Simulation summary

We ran rev-vdW-DF2//r2SCAN+rVV10 on MoF6 adsorbed on a full inhibitor layer of trimethoxy(propyl)silane (bound by Si(nPr)(OMe)3 + H* → SiC5H13O2* + CH4O; 2.8 per nm²) on amorphous SiO$_2$ with 4.1 OH per 100 Å² of surface (supercell area of 1.45 nm²) (remark: not checked against measurements; one patch of a glass that a learned potential made; the slab has a lower form) and found that its E$_{ads}$ of the molecule (negative = bound) is -0.20 eV. We ran PBE0-D3(BJ)//ωB97X-D3(BJ) on the gas-phase ion-pair formation e⁻ + Pd(OAc)2 → Pd(OAc)⁺ + OAc⁻ + e⁻ (remark: not checked against measurements) and found that its thermochemical threshold E$_{th}$(0 K) is 8.84 eV. When an O atom (bonded to 2 In and 1 Ga at 1.84 to 2.14 Å) (the higher in coupling of 2 such) in amorphous ternary oxide containing indium and gallium in a mole ratio of 1 to 1 (no defects, quench #2) is calculated with r2SCAN with semicore states (remark: such values missed their lab check; a learned potential made the glass), the ¹⁷O NMR quadrupolar coupling parameter C_Q is 4.66 MHz. We ran TASK on r2SCAN+rVV10 geometries on a shorted capacitor of wurtzite Al0.67Sc0.33N (0001) between Pt(111) electrodes (8 cation planes thick, ordered alloy with zigzag chains of the rarer cation, fcc Pt strained to fit the film, abrupt single-domain model, with 1/3 N removed and 1/3 O added for each outermost cation at its top interface, polarized away from the top interface) (remark: the same calculation in HSE06 missed its lab check) and found that its electron Schottky barrier height with polarization pointing away from the interface is 2.50 eV, its n-type Schottky barrier with polarisation pointing towards the interface is 2.71 eV, its depth of the valence-band maximum below the electrode Fermi level (P away from the interface) is 1.49 eV and its φ$_{Bp}$ at the interface where P points from the film into the electrode is 1.28 eV. When interstitial F in wurtzite GaN (P63mc) (net spin 1 μB at charge 0 and 0 μB at charge -1) is calculated with r2SCAN (remark: one charge is never the lowest (negative U); such energies were too low in their lab check), the classical (Franck-Condon) emission energy for radiative electron capture at charge 0 is 0.31 eV and the vertical absorption energy for exciting a valence band electron to the defect at charge 0 is 2.05 eV. We ran rev-vdW-DF2 on N-doped Pt(111) (one substitutional dopant, site 2.3 Å below the surface) (off-site relaxation of N) (remark: this method missed its lab check on pure metals; metastable, as the impurity lies over 1 eV lower away from the site) and found that its energy change on replacing one platinum atom with nitrogen drawn from gaseous NH$_3$ less 3/2 H$_2$, the removed atom going to solid platinum is 3.20 eV and its energy change on moving the impurity to this site from an equivalent site 4.6 Å below the surface is -0.11 eV. When a 5-layer stack of WS2 in AbA CaC AbA BaB AcA stacking (site letters run upward through the stack, cations lowercase and anions uppercase) is calculated with optB86b-vdW (remark: not checked against measurements), the vacuum-aligned VBM (upper-side vacuum) is -5.398 eV and the conduction band edge with respect to the vacuum level above the slab is -4.294 eV. We ran B3LYP-D4/C-PCM on the second intermediate in the aqueous cleavage of the P-O bond of PO(OH)2-OPO(OH)2 (a cluster model of phosphosilicate glass) by HF (3 further explicit waters, etchant at 1 mol/L, associative path; at this point: adduct) and found that its P–O distance to the leaving group is 1.789 angstrom, its length of the new P-F bond is 1.649 angstrom and its ∠(new bond, bond to LG) is 178 °.